Pd7Pt2 (P-62m, no. 189), neutral Pd_{Pt}, supercell size: 27 atoms / HSE06 / mean density of states in a window of roughly ±0.4 eV centred on EF 1.252 states/eV per atom
V15W (Cmmm), Ti substituting for V (site 4 of 7), 6.67% Ti / HSE06 (remark: doubtful: it relaxed to a cell whose proportions differ from the given one's by over 8%) / mean density of states in a window of roughly ±0.4 eV centred on EF 1.062 states/eV per atom
HfSc2Mg (P4/mmm, no. 123), neutral Hf_{Mg}, supercell size: 48 atoms / r2SCAN / mean density of states in a window of roughly ±0.4 eV centred on EF 1.047 states/eV per atom
SrCaPd4Sn2 (P-6m2), Ga substituting for Sn, 1 in 8 / vdW-DF2 / mean density of states in a window of roughly ±0.4 eV centred on EF 0.501 states/eV per atom
Nb2VWC3 (R3m), neutral C vacancy (site 3 of 3), 28-atom cell / HSE06 / mean density of states in a window of roughly ±0.4 eV centred on EF 0.419 states/eV per atom
CuSn3O4, As_{O} (next to 1 Cu) in a sheet, 25% As substitution / MS-B86bl / mean density of states in a window of roughly ±0.4 eV centred on EF 0.255 states/eV per atom
AlAuCa (Pnma, no. 62) / r2SCAN / mean density of states in a window of roughly ±0.4 eV centred on EF 0.404 states/eV per atom
L10 AuCu (P4/mmm) / BEEF-vdW / mean density of states in a window of roughly ±0.4 eV centred on EF 0.297 states/eV per atom
ZnPd5 (P4/mmm, no. 123) / r2SCAN / mean density of states in a window of roughly ±0.4 eV centred on EF 1.147 states/eV per atom
ordered Hf0.2Ti0.8S0.8Se1.2 (P3m1, no. 156), Sb_{Ti} (site 2 of 4), 25% Sb substitution / r²SCAN+D3(BJ) / mean density of states in a window of roughly ±0.4 eV centred on EF 0.341 states/eV per atom
Pt7In (Fm-3m) / rev-vdW-DF2 / mean density of states in a window of roughly ±0.4 eV centred on EF 1.161 states/eV per atom
Ta4N5 (I4/m, no. 87), Pb_{Ta}, substituted fraction x = 1/16 / HSEsol / mean density of states in a window of roughly ±0.4 eV centred on EF 0.158 states/eV per atom
GaAg3Ca3 (P-1, no. 2) / TM / mean density of states in a window of roughly ±0.4 eV centred on EF 0.584 states/eV per atom
Cu3Au-type Cu3Pt, Pb_{Cu}, substituted fraction x = 1/24 / r²SCAN+SOC / mean density of states in a window of roughly ±0.4 eV centred on EF 0.332 states/eV per atom
Sc6InAl5 (C2/m), Si substituting for Al (site 3 of 3), 1 in 10 / PBEsol / mean density of states in a window of roughly ±0.4 eV centred on EF 0.639 states/eV per atom
Al3NiPt2 (P4/mmm, no. 123) / LDA / mean density of states in a window of roughly ±0.4 eV centred on EF 0.368 states/eV per atom
Pd3AuBi2Sb6 (R-3) / LDA (VWN) / mean density of states in a window of roughly ±0.4 eV centred on EF 0.424 states/eV per atom
U2N2Te (P-3m1, no. 164), neutral Va_{U}, supercell size: 30 atoms / BEEF-vdW / mean density of states in a window of roughly ±0.4 eV centred on EF 1.441 states/eV per atom / degree of spin polarisation around EF 88.13 % / total magnetization of the cell 17.97 μ_B / largest local magnetic moment (spin contribution) 1.867 μ_B
ZnAu8Hf2 (C2/m, no. 12), neutral Zn_{i}, supercell size: 33 atoms / r²SCAN+SOC / mean density of states in a window of roughly ±0.4 eV centred on EF 0.327 states/eV per atom
Ta2V2C3 (P-1) / PBEsol / mean density of states in a window of roughly ±0.4 eV centred on EF 0.484 states/eV per atom
TlPdYb (P31m, no. 157), In_{Tl}, substituted fraction x = 1/9 / r²SCAN+SOC / mean density of states in a window of roughly ±0.4 eV centred on EF 3.333 states/eV per atom
AlPd (Pnma, no. 62) / r2SCAN / mean density of states in a window of roughly ±0.4 eV centred on EF 0.385 states/eV per atom
CoFeBa6C8 (P-1, no. 2) / WC / mean density of states in a window of roughly ±0.4 eV centred on EF 0.474 states/eV per atom / degree of spin polarisation around EF -27.16 % / largest local magnetic moment (spin contribution) 1.599 μ_B
Cu4Ag5 (P31m, no. 157) / r2SCAN / mean density of states in a window of roughly ±0.4 eV centred on EF 0.285 states/eV per atom
CrAl2 (I41/amd) / r2SCAN / mean density of states in a window of roughly ±0.4 eV centred on EF 0.494 states/eV per atom / degree of spin polarisation around EF 2.69 % / largest local magnetic moment (spin contribution) 2.923 μ_B
MnLa2KO5 (Immm, no. 71) / PBEsol / mean density of states in a window of roughly ±0.4 eV centred on EF 0.191 states/eV per atom / degree of spin polarisation around EF 81.47 % / largest local magnetic moment (spin contribution) 3.332 μ_B
Ti5Ge3 (P6_3/mcm, no. 193), Mn_{Ge}, substituted fraction x = 1/12 / r²SCAN+rVV10 / mean density of states in a window of roughly ±0.4 eV centred on EF 0.742 states/eV per atom
NbHf2Al4C6 (R-3m, no. 166), Pb_{Al} (4-fold site), substituted fraction x = 1/16 / r2SCAN / mean density of states in a window of roughly ±0.4 eV centred on EF 0.136 states/eV per atom
Heusler AlCu2Sc, W_{Sc}, substituted fraction x = 1/8 / r2SCAN / mean density of states in a window of roughly ±0.4 eV centred on EF 0.307 states/eV per atom
VRh (P4/mmm) / SOGGA / mean density of states in a window of roughly ±0.4 eV centred on EF 1.103 states/eV per atom
Ni5Pt4Fe3 (P-4m2, no. 115), neutral Va_{Pt} (next to 4 Fe and 8 Ni), supercell size: 48 atoms / PBEsol / mean density of states in a window of roughly ±0.4 eV centred on EF 0.922 states/eV per atom / degree of spin polarisation around EF -54.94 % / total magnetization of the cell 55.77 μ_B / largest local magnetic moment (spin contribution) 3.103 μ_B
Ta3AlC2 (P63/mmc), Ge substituting for C, 1 in 16 / r²SCAN+SOC / mean density of states in a window of roughly ±0.4 eV centred on EF 0.206 states/eV per atom